Simulation summary

Calculations on Cd2GaF7 (Pnma) (start: r²SCAN, carriers: electrons) with G0W0 from r2SCAN, with spin-orbit coupling where it matters, at 300 K yield a density-of-states mass of the electrons by G0W0 of 0.42 mₑ.

With r2SCAN+rVV10, we obtain for HfTe (P-6m2) a plasma frequency along a of 0.84 eV, a plasma frequency along b of 0.84 eV, a plasma frequency along c of 1.00 eV and a highest plasma frequency of any direction of 1.00 eV.

Calculations on LiAgCu2O4 (C2/m) with r2SCAN+U yield a shear modulus of 29 GPa and a Young's modulus of 77 GPa.

With r2SCAN+D4, we obtain for Y5N3F4 (C2/m) a shear modulus of 70 GPa and a Young's modulus of 177 GPa.

With r2SCAN's bands fitted to HSE06's (with spin-orbit coupling), we obtain for As4S3 (R3m) (temperature: 600, bands: hse06, doping: 21) a band gap of the bands used, in HSE06 with spin-orbit coupling, negative for an overlap of 2.61 eV.

Calculations on Sn2OIF (P2_1/c) with r2SCAN with the gap of HSE06, with independent particles yield a film's extinction coefficient k at 248 nm of 1.58 and a film's refractive index n at 248 nm of 2.58.

Calculations on ScCo4In (111) (F-43m) with r2SCAN meta-GGA yield a surface energy of 1.92 J/m2.

With r2SCAN meta-GGA, we obtain for Ta3C2S (R3m) a density of 13.23 g/cm³, an energy above competing phases of 102 meV/atom, a cohesive energy of 7.77 eV/atom and a states at Fermi level of 0.25 per eV per atom.

Calculations on Cu3Ta7O19 (1-10) (P-1) with r2SCAN+U yield a surface energy of 1.15 J/m2.

Calculations on Rb2ZnAlAs2Br (Cmme) with r2SCAN meta-GGA yield a shear modulus of 17 GPa and a Young's modulus of 42 GPa.

With r2SCAN meta-GGA, we obtain for ScZrNi4B4C2 (P4/mmm) a net magnetic moment of 0.00 μB/atom.

Calculations on HfTi2GeO8 (C2) with r2SCAN meta-GGA yield a formation energy of -3.02 eV/atom.